Task: estimate the GGA-PBEsol result for 4 Nb atoms clustered on an α-cristobalite SiO₂(101) surface having 4.9 single surface hydroxyls (one OH per Si) per nm² (prior to any reaction with the substrate) (remark: the same calculation in r2SCAN+rVV10 missed its lab check; may include a change of the surface itself; rests on an intact structure that is metastable against reacting with the surface; a lower structure may have been missed; the heaped form may be barely stable, or a saddle).
Answer: relative energy of the upright or heaped isomer with respect to the flat-lying isomer 0.49 eV

Q: What does rev-vdW-DF2 give for a 4-atom Zn cluster on Si(100)-(2×1), with one H on each dimer atom (unreacted with the surface) (remark: the same calculation in r2SCAN+rVV10 missed its lab check)?
A: The relative energy of the upright or heaped isomer with respect to the flat-lying isomer is -0.22 eV.

Task: estimate the GGA-PBEsol result for a 3-atom Pt cluster on θ-TaN(0001) with a full layer of NH in the sites of the next N (prior to any reaction with the substrate) (remark: the same calculation in r2SCAN+rVV10 missed its lab check; rests on an intact structure that is metastable against reacting with the surface; an idealized termination).
Answer: relative energy of the upright or heaped isomer with respect to the flat-lying isomer -1.30 eV

Task: estimate the r2SCAN+rVV10 result for a 5-atom Ta cluster on the bare ZrN(100) surface (prior to any reaction with the substrate) (remark: this method missed its lab check; the program warned about an electronic state).
Answer: relative energy of the upright or heaped isomer with respect to the flat-lying isomer -0.11 eV